DFT results

At the SevenNet-l3i5 (machine-learned potential) level, PdNi$_4$La$_2$Si$_3$ [P$\bar{4}$m2] shows a lowest zone-centre optic mode frequency (negative when imaginary) of 36.68 cm⁻¹.
At the DFT-HSE06 level, SnNaScS$_4$ [Imma] (on the lattice of ScAgSnS4) shows a mean distance to the closest neighbouring atom of 2.545 angstrom and a mean Na-site bond distance (CN = 4) of 2.561 angstrom.